First-principles data

We ran PBEsol on W at the Σ5 (001) twist grain boundary in bcc Mo (one solute atom per 0.99 nm²) (remark: the same calculation in r2SCAN missed its lab check) and found that its impurity segregation energy from substitutional solution in bulk molybdenum, energetically most favourable site (negative if bound) is 0.03 eV.
We ran RPBE on Ta at the coincidence interface of Mo(110) with N-terminated TiN(111) (one solute atom per 0.98 nm², matched at 14:13 surface cells, rotated by 0.8°, TiN strained by 0.2% and -2.7%) (remark: not checked against measurements; an idealized interface, with no sites tried inside the TiN) and found that its impurity segregation energy from substitutional solution in bulk molybdenum, energetically most favourable site (negative if bound) is -0.55 eV.